r²SCAN+rVV10 predicts that the (10-10)-plane 180° domain wall of wz-CuBr (zigzag domain wall with the IDB* atomic structure) (remark: not checked against measurements; the functionals may have ended in unlike forms of the wall; a lower form on the path isn't counted) has an EDW of -34.2 mJ/m².
LDA on r²SCAN+rVV10 geometries predicts that an (010)-oriented 180° domain boundary in polar orthorhombic Hf0.911Si0.089O2, space group Pca2_1 (tetragonal distortion of opposite sign in the two domains, polar layers at the same height, Pbca locally, 1 random configuration, cell size 168 sites) (remark: not checked against measurements) has an EDW of 4 mJ/m².